Calculated properties

At the DFT-HSE06 level, a neutral Sb vacancy defect (site 4 of 5) in Al6Sb5As (#6) (supercell of 24 atoms) (remark: doubtful) shows a net spin magnetization integrated over the cell of 0.000 μ_B and a largest on-site spin moment of 0.000 μ_B.
According to PBE+D3(BJ), Sb substituting for Si in GeSiO4 (I-4) (1 in 5) has a net spin magnetization integrated over the cell of 1 μ_B and a largest on-site spin moment of 0.125 μ_B.
At the DFT-PBEsol level, Zr replacing Ta in TaGdO4 (#13) (sublattice concentration 1/4) shows a net spin magnetization integrated over the cell of 27 μ_B and a largest on-site spin moment of 6.772 μ_B.
According to r2SCAN+rVV10, a neutral S vacancy defect (site 2 of 3) in ZrHfS3Se (#156) (supercell of 24 atoms) (remark: doubtful: the moment doesn't fit the electron count, so bands are partly filled on this k-mesh) has a net spin magnetization integrated over the cell of 1.107 μ_B and a largest on-site spin moment of 0.155 μ_B.
At the RPBE level, neutral F in an interstitial position in Zn4CdMgO6 (#1) (supercell of 24 atoms) (remark: doubtful: the moment doesn't fit the electron count, so bands are partly filled on this k-mesh) shows a net spin magnetization integrated over the cell of 0.682 μ_B and a largest on-site spin moment of 0.095 μ_B.
At the DFT (LDA) level, Pb replacing Ga in GaP (#156) (sublattice concentration 1/18) (remark: doubtful) shows a net spin magnetization integrated over the cell of 0.482 μ_B and a largest on-site spin moment of 0.041 μ_B.
According to mBJ, a neutral Li interstitial in zinc-blende GeC (F-43m) (32-atom cell) (remark: doubtful: the moment doesn't fit the electron count, so bands are partly filled on this k-mesh) has a net spin magnetization integrated over the cell of 0.778 μ_B and a largest on-site spin moment of 0.018 μ_B.
According to DFT-PBEsol, a neutral Br vacancy defect in LiBr (#139) (32-atom supercell at +2% (001) epitaxial strain) has a net spin magnetization integrated over the cell of 1 μ_B and a largest on-site spin moment of 0.019 μ_B.
According to DFT-PBEsol, Bi substituting for Ge in α-quartz GeO2 (P3221) (16.7% Bi) has a net spin magnetization integrated over the cell of 1 μ_B and a largest on-site spin moment of 0.254 μ_B.
According to DFT (LDA), Br replacing S in 2H-MoSSe (#186) (sublattice concentration 1/8) (remark: doubtful) has a net spin magnetization integrated over the cell of 0.000 μ_B and a largest on-site spin moment of 0.000 μ_B.
According to DFT-PBE, Bi substituting for Ge (site 2 of 2) in HfZrGe2O8 (I-4) (1 in 4) has a net spin magnetization integrated over the cell of 0.957 μ_B and a largest on-site spin moment of 0.174 μ_B.
According to DFT-r2SCAN, Mn replacing Co in Cr2CoO4 (#141) (sublattice concentration 1/4) has a net spin magnetization integrated over the cell of 10 μ_B and a largest on-site spin moment of 4.371 μ_B.
At the DFT-PBEsol level, Mn replacing Si (next to 1 Ge and 3 Si) in SiGe (#160) (biaxial ε∥ = +2.4% in (0001) ({111} in cubic indices), 25% Mn) shows a net spin magnetization integrated over the cell of 2.954 μ_B and a largest on-site spin moment of 2.935 μ_B.
According to optB88-vdW, Ge replacing P in hexagonal Li3P (doped with 5.56% germanium and biaxially strained by +2% in the (0001) plane) (remark: doubtful: the moment doesn't fit the electron count, so bands are partly filled on this k-mesh) has a net spin magnetization integrated over the cell of 0.747 μ_B and a largest on-site spin moment of 0.249 μ_B.
At the r2SCAN+rVV10 level, Br substituting for S (site 2 of 3) in wurtzite-stannite Cu2CdGeS4 (Pmn21) (12.5% Br) (remark: doubtful) shows a net spin magnetization integrated over the cell of 0.958 μ_B.
According to DFT-PBE, a neutral Cd vacancy defect in InAlCdTe4 (#82) (supercell of 35 atoms) (remark: doubtful) has a net spin magnetization integrated over the cell of 0.208 μ_B and a largest on-site spin moment of 0.023 μ_B.